Simulation summary

[revTPSS] triclinic InGaAl2Sb4 (P1, #1), Cm ordered phase, 54% dissimilar pairs (remark: doubtful: it includes the strain energy of another functional's geometry): relative energy taking the Cm atomic ordering with 46% unlike-species pairs as zero = 1.799 meV atom⁻¹